Simulation summary

gas-phase DI channel e⁻ + SnCl₂(OH) → 2e⁻ + SnCl(OH)⁺ + Cl
functional: CCSD(T)//ωB97X-D3(BJ)
remark: not checked against measurements
0 K thermochemical threshold energy: 11.54 eV

shorted thin-film capacitor of wurtzite-structured Al₀.₆₇Sc₀.₃₃N(0001) with Ti-terminated TiN(111) as top and bottom electrodes, 8 cation planes thick, ordered alloy with zigzag chains of the rarer cation, rock-salt TiN strained to fit the film, single domain, with 1/3 N added for each outermost cation at its top interface, polarized away from the top interface
functional: PBEsol with a finer k-mesh on r2SCAN+rVV10 geometries
remark: not checked against measurements; the electrode is strained by up to 5.6%; an interface reacted; includes any change in the interface's reconstruction
formation energy with respect to the stoichiometric interface and N₂ at 0 K, without corrections: -1.06 eV per N added

Si(110) with a monolayer of F (one on each outermost Si atom), etch step (*Si)(*SiF)2SiF + HF(g) → (*SiF)2SiF2 + *SiH (HF breaking the Si-Si back bond), computational cell spanning 1.25 nm² in the surface plane
functional: r2SCAN+rVV10
transition-state shift in the cell's outward dipole moment, referenced to the surface before the step: 0.12 e Å
transition-state Hirshfeld charge of the reacting fluorine atom: -0.01 e
transition-state Hirshfeld charge of the reacting hydrogen atom: 0.15 e
μ_⊥(products adsorbed) − μ_⊥(initial surface) per cell, positive toward the vacuum: -0.05 e Å

the gas-phase dissociation C2Cl4⁻ → CCl2CCl + Cl⁻, parent molecule: tetrachloroethylene
functional: ωB97M-V//ωB97X-D3(BJ)
remark: not checked against measurements
energy of dissociation at 0 K: 0.84 eV

Mo(110) with 0.9 Cl per nm² on its terrace, etch step *MoCl3 + *Cl → MoCl4(g) (the Mo is an adatom, and takes Cl from the terrace), 1.12 nm² cell
functional: r2SCAN+rVV10
remark: not checked against measurements; the open-shell product is less sure
product desorption energy from the most stable adsorption geometry found: 5.91 eV

hexagonal BN, (Hᵢ–V_B) defect complex, at the measured lattice, charge -1, spin 1/2, about C2v symmetry, nucleus: H with 1 N at 1.02 Å, part of the defect, 1.87 Å from the atom with the most spin
functional: DD-PBE0 on HSE06 geometries
¹H isotropic hyperfine coupling constant: 0.96 MHz
T(¹H) (A∥ = A_iso + 2T): -7.82 MHz
atomic spin population (Voronoi partitioning): 0.021 electrons

(Al, Y)-codoped ZrO₂ in the antipolar Pbca structure (6.25% and 6.25% cation substitution, respectively, with compensating vacancies at 3.12% of O sites), cell and ions relaxed to zero stress, single Zr₂₈Al₂Y₂O₆₂ SQS cell
functional: r2SCAN+rVV10
mean net Bader charge of Al: 2.60 e
mean net Bader charge of Zr: 2.68 e
mean net Bader charge of Y: 2.25 e
mean net Bader charge of O: -1.37 e

amorphous In-Ga-Zn-O (In:Ga:Zn = 2:1:2), Zn atom (bonded to 5 O; 2.66 Å from the defect) at interstitial H (charge -1; as a hydroxyl; nearest metals Ga at 2.3 Å, In at 2.4 Å, Zn at 2.7 Å, In at 2.7 Å and Zn at 2.8 Å)
functional: HSE06 on r2SCAN geometries
remark: such values missed their lab check; a learned potential made the glass; it may ionize in a larger cell; metals trap two of the electrons, and in HSE06 such forms are almost never as stable as charge +1
⁶⁷Zn quadrupolar coupling constant C_Q: -17.8 MHz

Al₃Ni₅ (Cmmm), off-center O on the Ni site, 4e Wyckoff site of Ni, a shorter than b
functional: RPBE
remark: not checked against measurements
ΔE_f relative to the most stable O site (Ni-rich limit set by E_f = 0 for a native defect): 0.40 eV
ΔE_f relative to the most stable O site (Al-rich limit set by E_f = 0 for a native defect): 0.40 eV
defect formation energy relative to the lowest-energy O site, with chemical potentials halfway between their extremes: 0.40 eV

gaseous SnMe3(OiPr), name: isopropoxotrimethyltin
functional: ωB97M-V//ωB97X-D3(BJ)
remark: not checked against measurements
vertical ionization potential: 8.95 eV
IE_ad: 8.39 eV

a rearranged form of bare β-Si3N4(0001), after replacing 5.3 N per nm² by 3 F each, 1.50 nm² cell
functional: r2SCAN+rVV10
remark: a rebuilt layer, which a real surface needn't reach; from a provisional projection
mean ICOHP per F-Si bond, added F with 1 Si neighbors: -9.13 eV
average F–Si ICOBI of added F atoms coordinated to 1 Si: 0.68

bare (111) face of copper, reaction Si2Cl6 → Si2Cl5* + Cl*, 0.88 nm² periodic slab, gas held at 10 Pa
functional: transition-state theory on rev-vdW-DF2//r2SCAN+rVV10
remark: this method missed its lab check on sticking probabilities; a lower, reacted state exists
log k (base 10, k in s⁻¹) for the surface reaction from the adsorbed state at 250 °C: 5.7

Mo(HI)NI₃ on β-Mo₂N(001) with both Mo and N atoms in the terminating layer
functional: rev-vdW-DF2
remark: a bond is so stretched that an adsorbate may be little more than its pieces; close to its periodic image, so may depend on the cell's size; some starts fell apart, so it may be short-lived
Mo–N bond length in the adsorbate: 1.76 angstrom

asymmetric 40.5° grain boundary (5 -14 3)/(-5 -13 6) (Σ23) in fcc Ir
functional: r2SCAN
largest interstitial site radius, center to nearest nucleus: 2.27 angstrom

Al(CH3CH(CH2)CH3)3Cl on Al/Sc-terminated Al3Sc(111)
functional: r2SCAN+rVV10//rev-vdW-DF2
remark: the same calculation in rev-vdW-DF2 missed its lab check
reaction energy to form it from solid aluminum and gaseous CH₄, HCl and H₂: 5.83 eV

alpha-quartz O₂Si (P3₂21), (V_O–B_Si) defect complex, charge 0, spin 1/2, about C1 symmetry, nucleus: O with 2 Si at 1.61 to 1.62 Å, 1.62 Å from the atom with the most spin, the lower in isotropic coupling's size of 2 such
functional: r2SCAN on HSE06 geometries
remark: in a test radical the isotropic part was over 25% off the all-electron value
Fermi contact hyperfine coupling a_iso of ¹⁷O: -95.3 MHz
anisotropic ¹⁷O hyperfine coupling constant b (A∥ = a + 2b): -7.52 MHz

amorphous InGaZnO4 of low density (5.53 g/cm³), Zn atom (bonded to 3 O; to 4 O without the defect; 2.58 Å from the defect) at an O vacancy holding two H (charge 0; as two H on metals; the missing O was bonded to 1 In, 1 Ga and 1 Zn; nearest metals Zn at 2.6 Å, In at 2.6 Å, Ga at 2.7 Å, Zn at 2.9 Å and Zn at 3.2 Å)
functional: HSE06 on r2SCAN geometries
remark: such values missed their lab check; a learned potential made the glass
⁶⁷Zn quadrupolar coupling constant C_Q: 47.3 MHz

gaseous La(OH)2, name: dihydroxolanthanum
functional: ωB97X-D3(BJ)
zero-point energy: 0.663 eV
harmonic wavenumber of the lowest-frequency vibration: 108 cm⁻¹
max. harmonic vib. freq.: 3979 cm⁻¹

gaseous SnH3Et, name: ethyltrihydridotin
functional: B2GP-PLYP-D3(BJ)//ωB97X-D3(BJ)
remark: not checked against measurements
vertical ionization potential: 9.95 eV
adiabatic IE to a weakly bound cationic complex of fragments: 8.44 eV

gaseous GeF3I, name: trifluoroiodogermane
functional: PBE0-D3(BJ)//ωB97X-D3(BJ)
remark: not checked against measurements; probably a little low, as the bonds to iodine come out too short
vertical electron affinity: 0.76 eV
vertical detachment energy of the anion: 3.52 eV

wurtzite OZn (P6₃mc), Y_Zn, defect charge +1, concentration 1e20 cm⁻³, carrier-phonon scattering not included
functional: PBEsol (partly with r2SCAN force constants) + T-matrix and Boltzmann transport
remark: the same calculation in r2SCAN missed its lab check on dopants that give free carriers; the longest shear waves are probably too slow
mode-averaged phonon scattering rate at 0.5 THz due solely to defect-induced mass disorder: 0.0017 ns⁻¹
mode-averaged phonon scattering rate at 1 THz due solely to defect-induced mass disorder: 0.027 ns⁻¹

gaseous MoCl3(NH2), name: amidotrichloromolybdenum
functional: ωB97X-D3(BJ)
Hirshfeld spin population of the amido group: 0.07

gaseous SiCpMe2⁺, singlet, cation of: (cyclopentadienyl)dimethylsilicon
functional: ωB97X-D3(BJ)
shortest centre–ligand Si–C bond distance: 1.835 angstrom
longest Si–C distance from the central atom to a ligand: 3.064 angstrom
∠C–Si–C: 117 °
∠(C–Si–Cp)_min: 100 °
greatest angle between the Si–C and Si–Cp vectors: 143 °

NiSi (Pnma), Si_Ni
functional: LAK + defect scattering theory
remark: not checked against measurements
Δρ_0,avg/c in the dilute limit: 23.0 μΩ cm per at.%

nitrogen segregated at the Ru(0001)∥O-terminated α-quartz SiO₂(0001) coincidence interface, 0.82 nm² of interface per solute atom, surface cell ratio 13:4, relative rotation 13.9°, residual SiO₂ strain -0.9% / -0.9%
functional: RPBE
remark: not checked against measurements; an idealized interface, with no sites tried inside the SiO2
E_seg,min (from a bulk Ru interstitial site, negative if bound): -1.83 eV

S substituting for Si at the (211) twin boundary in C11b MoSi2, substituting for Si 1.2 Å from the boundary plane, one solute atom per 0.85 nm²
functional: r2SCAN
remark: not checked against measurements
segregation energy E_seg (zero: solute substituting in bulk MoSi₂, negative: bound): -1.20 eV

MgCl₂(10-14), reaction Mg(Me2amd)2* → Mg vacancy + Mg(Me2amd)2(g) (Me2amd = N,N'-dimethylacetamidinate) at a top Mg atom (originally bonded to 5 Cl), simulation cell with a 1.56 nm² cross-section parallel to the surface
functional: rev-vdW-DF2//r2SCAN+rVV10
remark: not checked against measurements
desorption energy (E_des) of the etch product: 2.79 eV

gas-phase dissociative ionization e⁻ + BH(NMe3) → B(NMe3) + H⁺ + 2 e⁻
functional: ωB97M-V//ωB97X-D3(BJ)
remark: not checked against measurements; a ground state's spin is unsure
0 K thermochemical threshold energy: 17.15 eV

As2Se3 (C2/m), interstitial C
functional: HSE06
remark: a lower state may be missing; this method missed its lab check
(2+/2-) level relative to the valence band maximum: 0.50 eV
(2+/2-) level's depth below the conduction band minimum: 0.52 eV

hydroxylated bixbyite In2O3(111), with 3.4 bridging OH per nm², reaction O-InMe2* + H2O → O-InMe(OH)* + CH4 (co-reactant's ligand exchange; following O-H* + InMe3 → O-InMe2* + CH4; the grafted In is bonded to one O and one OH of the surface), 1.78 nm² cell
functional: ωB97M-V//r2SCAN+rVV10
remark: not checked against measurements
reactant adsorption energy (negative if bound): -1.05 eV
reaction energy with both reactants and products at infinite separation: -0.88 eV
reaction energy to the adsorbed product state, referenced to the separated reactants, before desorption: -1.08 eV
desorption energy of the gaseous product: 0.20 eV

the gas-phase dissociative electron attachment e⁻ + SiCl3(SH) → SiCl2(SH)⁻ + Cl
functional: PBE0-D3(BJ)//ωB97X-D3(BJ)
remark: not checked against measurements
0 K thermochemical threshold energy: 1.96 eV

3C-CSi (F-43m), Ir_C, q = +1, without phonon-carrier scattering
functional: r2SCAN + T-matrix and Boltzmann transport
remark: this method missed its lab check on dopants that give free carriers; the defect's scattering is probably a little low; rough, as it's largely extrapolated to long waves
phonon thermal conductivity at 300 K and a defect density of 1 × 10²¹ cm⁻³: 41.8 W/(m·K)